With r²SCAN, we obtain for BaSr2Al6 (P6/mmm) an elastic stiffness C11 of 97.6 GPa, an elastic stiffness C12 of 29.8 GPa, an elastic stiffness C13 of 16.4 GPa, an elastic stiffness C33 of 63.4 GPa and an elastic stiffness C44 of 24.1 GPa.

Calculations on orthorhombic Al₄IrLa (Cmcm, #63) with r²SCAN yield an elastic stiffness C11 of 190 GPa, an elastic stiffness C12 of 37.5 GPa, an elastic stiffness C13 of 73.8 GPa, an elastic stiffness C22 of 157 GPa, an elastic stiffness C23 of 48.8 GPa and an elastic stiffness C33 of 148 GPa.

With r²SCAN, we obtain for triclinic ZnAgF₅ (P-1, #2) an elastic stiffness C11 of 31.2 GPa, an elastic stiffness C12 of 18.2 GPa, an elastic stiffness C13 of 13.4 GPa, an elastic stiffness C22 of 83.8 GPa, an elastic stiffness C23 of 30.8 GPa and an elastic stiffness C33 of 51.9 GPa.

Calculations on hexagonal NiCeP (P6₃/mmc, #194) with r²SCAN yield an elastic stiffness C11 of 201 GPa, an elastic stiffness C12 of 71.5 GPa, an elastic stiffness C13 of 62.1 GPa, an elastic stiffness C33 of 173 GPa and an elastic stiffness C44 of 63.6 GPa.

With r²SCAN, we obtain for orthorhombic GaInBa₃Si₂ (Imm2, #44) an elastic stiffness C11 of 85.7 GPa, an elastic stiffness C12 of 15.4 GPa, an elastic stiffness C13 of 19.1 GPa, an elastic stiffness C22 of 65.1 GPa, an elastic stiffness C23 of 23.2 GPa and an elastic stiffness C33 of 65.4 GPa.

With r²SCAN, we obtain for monoclinic AgMg₃C₄O₁₂ (C2, #5) an elastic stiffness C11 of 151 GPa, an elastic stiffness C12 of 83.7 GPa, an elastic stiffness C13 of 83.1 GPa, an elastic stiffness C22 of 221 GPa, an elastic stiffness C23 of 50.0 GPa and an elastic stiffness C33 of 184 GPa.

With r²SCAN, we obtain for orthorhombic Zn₄CuPdLa₂ (Amm2, #38) an elastic stiffness C11 of 95.4 GPa, an elastic stiffness C12 of 80.7 GPa, an elastic stiffness C13 of 41.6 GPa, an elastic stiffness C22 of 124 GPa, an elastic stiffness C23 of 60.9 GPa and an elastic stiffness C33 of 118 GPa.

With r²SCAN, we obtain for YAu8Al2 (C2/m) an elastic stiffness C46 of 20.5 GPa.